Computed values

Task: estimate the LDA result for an As_S center (site 2 of 4) in HfSn3S8 (P2/m) (12.5% As-doped) (remark: doubtful).
Answer: net spin magnetic moment per cell 0.002 μB and maximum spin magnetic moment on a single atom 0.001 μB

Task: estimate the PBE result for the (001) surface of pyrite-type CdS2 (Pa-3) (9.4 Å film).
Answer: E_vac − E_VBM 4.9 eV

Q: What does LDA give for CuSn3O4 (I4mm)?
A: The magnetic moment per atom is 0.0 μB/atom.

Task: estimate the r2SCAN result for Ir2NbVO8 (Pmmm).
Answer: DOS within ~0.4 eV of E_F 0.367 states/eV per atom, spin polarization ratio near the Fermi energy 29.74 % and maximum spin magnetic moment on a single atom 0.867 μB